Simulation summary

According to HSE06, the sulfur-titanium pair (S$_\text{C}$–Ti$_\text{Si}$) in 4H-silicon carbide (P6$_3$mc, No. 186) (4H polytype, charge 0, spin 1, on the quasi-cubic site of C and the quasi-cubic site of Si, about C3v symmetry, nucleus: S with 3 Si at 2.16 to 2.17 Å and 1 Ti at 2.31 Å, part of the defect, 2.31 Å from the atom with the most spin) (remark: the isotropic part lacks core polarization) has a ³³S Fermi contact hyperfine coupling of -13.6 MHz and a b(³³S) [A∥ = a + 2b] of -0.04 MHz.
According to DD-PBE0 on HSE06 geometries, As on Si's site next to S on Si's site in diamond cubic Si (Fd-3m) (charge 0, spin 1/2, about Cs symmetry, nucleus: S with 3 Si at 2.28 to 2.31 Å, part of the defect, 2.3 Å from the atom with the most spin) (remark: the cell is far too small for this state; the isotropic part lacks core polarization) has a ³³S Fermi contact hyperfine coupling of 147 MHz and a b(³³S) [A∥ = a + 2b] of 1.37 MHz.